Computed values

crystal; symmetry; case; theory; remark; result
rutile SnO2 (001); -; 8.1 Å thick film; rigid-ion Morse (force field); -; surface energy 2.57 J/m2
CaSrF4; R-3m; (11-20) surface, 7.9 Å film; RPBE+D3; -; electron affinity (EA) 1.03 eV
InN; -; C_{N} defect, 25% C doping; AM05; doubtful; "net spin magnetisation per cell 0.091 μ_B; maximum spin magnetic moment on a single atom 0.042 μ_B"
ordered Ge1.5SnSi0.5N4; Pm; -; PBEsol; doubtful; E_f -0.15 eV/atom